Computed values

With r²SCAN, we obtain for CdZrF6 (space group Fm-3m) (at 16 GPa) a lowest optical phonon at the zone centre (negative if imaginary) of -151.5 cm⁻¹, a mean electronic relative permittivity of 2.096, a long-wavelength refractive index (mean over directions) of 1.448 and a birefringence (extraordinary less ordinary index) of 0.000. With LDA, we obtain for trigonal HfMo3S6Te2 (space group P3m1) a density of states within about 0.4 eV of the Fermi level of 0.185 states/eV per atom. With SevenNet-l3i5 (machine-learned potential), we obtain for tetragonal Mg-Ga-Sn compound Mg6GaSn (space group P4/mmm) an elastic constant C44 of 6.68 GPa, a Poisson's ratio (Hill average) of 0.407, a longitudinal speed of sound in a polycrystal of 4.095 km/s, a transverse speed of sound in a polycrystal of 1.619 km/s and an elastic Debye temperature of 195.8 K. Calculations on trigonal In5AlP4As2 (space group P3m1) with HSE06 (remark: without LO-TO splitting) yield a top optical phonon of 431 cm⁻¹. With GGA-PBEsol, we obtain for rhombohedral Ba3Sc4O9 (barium scandium oxide) (space group R-3) (remark: without LO-TO splitting) a top optical phonon of 723 cm⁻¹. With GGA-PBEsol, we obtain for cubic Fe3Ge (iron germanide) (space group Fm-3m) (+3% equibiaxial strain in (110), other strain components zero) (remark: without LO-TO splitting) a top optical phonon of 254 cm⁻¹. With HLE17, we obtain for TiNb5 (space group Cmmm) (at 7.5 GPa) a calculated band gap of 0.0 eV. Calculations on orthorhombic MgHgZnS3 (magnesium mercury zinc sulfide) (space group Imm2) with PET-OMAD-S (machine-learned potential) yield a bulk modulus of 63 GPa.